Calculated properties

## Mg3ZnN2O (space group P4/mmm)
r2SCAN results
K_0: 131 GPa

## RuHfGe (space group P-6m2), same cell size and shape as NbRuGe
PBEsol results
K_0: 251 GPa

## AgNiTi4 (space group P4/mmm)
PBEsol results
K_0: 138 GPa

## Al2Mn3Si (space group Cmmm)
PBEsol results
K_0: 164 GPa

## ZnPt6Re (space group P4/mmm)
SevenNet-0 (machine-learned potential) results
K_0: 251 GPa

## Al4Cu2Fe (space group I4/mmm)
MACE-MPA-0 (machine-learned potential) results
K_0: 125 GPa

## half-Heusler PbPdZr (space group F-43m)
PBEsol results
K_0: 122 GPa

## HfFr2Cl6 (space group P-3m1)
PET-MAD-S 1.6 (machine-learned potential) results
K_0: 14 GPa

## TiSe5 (space group Cmcm)
rev-vdW-DF2 results
K_0: 30 GPa

## Zn2Co2La (space group I4/mmm), same cell size and shape as LaPt2Zn2
MACE-MPA-0 (machine-learned potential) results
K_0: 33 GPa

## SnSrBaO4 (space group Cmcm)
MACE-MPA-0 (machine-learned potential) results
K_0: 102 GPa

## Ti6GeSb (space group Pm-3)
PBEsol results
K_0: 131 GPa

## AlZnHf2 (space group Pmmm)
r2SCAN results
K_0: 116 GPa

## V2Ta4C3N3 (space group P3m1), on the lattice of V2W4C3N3
r2SCAN results
K_0: 398 GPa

## Zn3Cd2MgS6 (space group P3m1), 21% unlike-species pairs, P3m1 ordering
PET-MAD-S 1.6+D3(BJ) (machine-learned potential) results
K_0: 68 GPa

## SnAlMn (space group P4/nmm)
PBEsol results
K_0: 93 GPa